Computed values

According to HISS+SOC, the (010) surface of Ga4P3Sb (Cm) (5.9 Å film) has a computed electronic band gap of 1.05 eV.
At the r2SCAN+rVV10 level, the (110) surface of Cs2Pt2NiSe4 (Fmmm) (11.3 Å film) shows a computed electronic band gap of 0.00 eV.
At the DFT-r2SCAN level, the (100) surface of CaPd2InGa (P4/nmm) (8.7 Å film) shows a computed electronic band gap of 0.00 eV.
At the HSE12s level, monoclinic HfTaTi2Se8 (Cm) shows a computed electronic band gap of 0.00 eV.
According to DFT-HSE06, tetragonal LaCuAuGe2 (I-4m2) has a computed electronic band gap of 0.00 eV.
According to DFT-PBEsol, a (10-11)-oriented surface of rhombohedral Fe8Al3 (R-3m) (3.4 Å film) has a computed electronic band gap of 0.00 eV.
At the DFT-HSE06 level, the (100) surface of CaRh2Si2 (I4/mmm) (6.1 Å film) shows a computed electronic band gap of 0.00 eV.
According to DFT-HSE06, a (100)-oriented surface of orthorhombic TaSn2 (Fddd) (8.4 Å film) has a computed electronic band gap of 0.00 eV.
According to HISS, a (100)-oriented surface of tetragonal YCu4Zn2 (I4/mmm) (9.5 Å film) has a computed electronic band gap of 0.00 eV.
According to DFT-r2SCAN, tetragonal MnIr4 (I4/m) (remark: not the ground state) has a computed electronic band gap of 0.00 eV.
According to DFT-PBEsol, the (010) surface of BaSn2Te3 (P-1) (20.9 Å film) has a computed electronic band gap of 0.56 eV.
At the DFT-r2SCAN level, a (110)-oriented surface of tetragonal SrSc4Zn5 (P4/mmm) (4.8 Å film) shows a computed electronic band gap of 0.00 eV.